Simulation summary

With B3LYP-D4/C-PCM, we obtain for TS3 (GeF3-SnH3 + HF, Ge–Sn cleavage path, GeSn cluster model, aq.) (3 further explicit waters, etchant at 1 mol/L, associative path; at this point: Ge-Sn breaks) an internuclear distance of the scissile Ge–Sn bond to the leaving group of 3.820 Å and an imaginary frequency magnitude of 59 cm-1.
Calculations on the second transition state in the aqueous cleavage of the Ge-Sn bond of GeH3-SnH3 (a cluster model of GeSn) by HF (3 further explicit waters, etchant at 1 mol/L, direct path with no adduct; at this point: 2 H transfers) with B3LYP-D4/C-PCM yield an internuclear distance of the scissile Ge–Sn bond to the leaving group of 3.720 Å and an imaginary frequency magnitude of 1289 cm-1.
Calculations on the first intermediate in the aqueous cleavage of the Ge-Sn bond of GeH3-SnH3 (a cluster model of GeSn) by HF2⁻ (3 further explicit waters, etchant at 1 mol/L, direct path with no adduct; at this point: with the bond broken and a new group on the center) with B3LYP-D4/C-PCM yield an internuclear distance of the scissile Ge–Sn bond to the leaving group of 3.614 Å, a Ge–F bond distance (new bond) of 2.005 Å and an angle between the newly bound group and the leaving group at the reaction center of 167 deg.